DFT results

| Crystal | Case | Method | Remark | Result |
|---|---|---|---|---|
| asymmetric 50.1° grain boundary (2 -3 0)/(-2 8 -7) (Σ39) in fluorite NiSi2 | - | r2SCAN + Landauer transport | this method missed its lab check on pure metals' clean boundaries; a lower structure may exist; may depend on the cell's size; may not be converged | RA 3.86 fΩ m²; 1 − T̄ for electrons incident from the (2 -3 0) grain (T̄ = mean transmission probability) 66.9 %; 1 − T̄ for electrons incident from the (-2 8 -7) grain (T̄ = mean transmission probability) 68.3 %; ballistic Landauer conductance per unit area 0.1753 ×10¹⁵ S/m² |
| heavily Al-doped 4H-SiC (P6_3mc) with 2.78% substitution on the Si sublattice (1.3×10²¹ cm⁻³) | periodic array of neutral dopants, site beside 4 C (hexagonal), at the undoped r2SCAN lattice, site symmetry 3m | r2SCAN | not checked against measurements; another form is close in energy, and other methods may prefer it | mean nearest-neighbour distance of aluminum 1.973 angstrom; smallest interatomic separation between Al and its nearest neighbors (NN) 1.966 angstrom; max. Al NN distance 1.975 angstrom; distance of Al from the ideal lattice position 0.01 angstrom; mean radius R1 of the replaced atom's first coordination shell in the dopant-free host 1.888 angstrom; average linear lattice strain if the cell were allowed to relax 0.156 % |